Simulation summary

According to ωB97M-V/SMD//B3LYP-D4, the first intermediate in the aqueous cleavage of the Sn-O bond of Sn(OH)3-OSn(OH)2CH3 (a cluster model of a tin-oxo resist) by HF2⁻ (3 further explicit waters, etchant at 1 mol/L, a path on which the metal first binds the new group; at this point: with the bond whole and a new group other than water on the metal) has a Sn-O Wiberg bond order (bond to the leaving group) of 0.35, an intrinsic atomic orbital charge on the central Sn of 1.96 e, an intrinsic atomic orbital charge on the leaving O of -0.85 e and a Sn-F Wiberg bond order (new bond) of 0.43.
At the ωB97M-V/SMD//B3LYP-D4 level, the first intermediate in the aqueous cleavage of the Sn-O bond of Sn(OH)3-OSn(OH)3 (a cluster model of SnO2) by oxalic acid (3 further explicit waters, etchant at 1 mol/L, a path on which the metal first binds the new group; at this point: with the bond whole and a new group other than water on the metal) shows a Sn-O Wiberg bond order (bond to the leaving group) of 0.42 and an intrinsic atomic orbital charge on the leaving O of -0.85 e.
At the ωB97M-V/SMD//B3LYP-D4 level, the fourth transition structure for aqueous-phase cleavage of Sn-O in Sn(OH)3-OSn(OH)3 by H3PO4, as a cluster model of SnO2 (no further explicit waters, etchant at 1 mol/L, a path on which the metal first binds the new group; at this point: Sn-O breaks) shows a Sn-O Wiberg bond order (bond to the leaving group) of 0.04, an intrinsic atomic orbital charge on the central Sn of 2.04 e and an intrinsic atomic orbital charge on the leaving O of -0.88 e.
At the ωB97M-V/SMD//B3LYP-D4 level, the intermediate for aqueous cleavage of the Sn-O bond in the SnF3-OSn(OH)3 cluster model of SnO2 by HF in the presence of H3O⁺ (3 further explicit waters, etchant at 1 mol/L, its parts already together, a path on which the metal first binds the new group; at this point: with the bond whole and a new group other than water on the metal) shows a Sn-O Wiberg bond order (bond to the leaving group) of 0.42, an intrinsic atomic orbital charge on the central Sn of 2.13 e and an intrinsic atomic orbital charge on the leaving O of -0.84 e.
At the ωB97M-V/SMD//B3LYP-D4 level, the intermediate in the aqueous cleavage of the Sn-O bond of Sn(OH)F2-OSn(OH)3 (a cluster model of SnO2) by H2O2 (keeping its O-O bond) (3 further explicit waters, etchant at 1 mol/L, a path on which the metal first binds the new group; at this point: with the bond whole and a new group other than water on the metal) shows a Sn-O Wiberg bond order (bond to the leaving group) of 0.41, an intrinsic atomic orbital charge on the central Sn of 2.04 e and an intrinsic atomic orbital charge on the leaving O of -0.85 e.